Computed values

* shorted PbTiO₃ FeCAP (P4mm phase, (001) orientation) with SrO-terminated SrRuO₃(001) on both sides, N = 17 cation planes, TiO₂-ended film, epitaxially strained cubic perovskite SrRuO₃ electrodes, abrupt interfaces, one polar domain, 100% Nb on the outermost cation sites at the top interface, P down (away from the top interface): r2SCAN+rVV10 (remark: not checked against measurements) out-of-plane lattice strain in the center of the film relative to bulk under the same in-plane strain -1.2 %, average out-of-plane polar cation–anion displacement in the bulk 0.41 angstrom
* shorted capacitor of polar (Pca21) ZrO2 (001) on Ti-ended TiN(111) and under Mo(110), 8 cation planes thick, rock-salt TiN and bcc Mo strained to fit the film, abrupt single-domain model, polarization counted from cubic fluorite, polarized away from the top interface: r2SCAN+rVV10 (remark: not checked against measurements) out-of-plane lattice strain in the center of the film relative to bulk under the same in-plane strain 0.3 %, average out-of-plane polar cation–anion displacement in the bulk 0.29 angstrom
* wurtzite Zn₀.₆₇Mg₀.₃₃O(0001) capacitor with short-circuited Cu(111) electrodes, 8 cation monolayers, chemically ordered with zigzag rows of the minor cation, single-domain state, abrupt contacts to fcc Cu strained onto the film: r2SCAN+rVV10 (remark: not checked against measurements) out-of-plane lattice strain in the center of the film relative to bulk under the same in-plane strain 0.2 %, average out-of-plane polar cation–anion displacement in the bulk 0.61 angstrom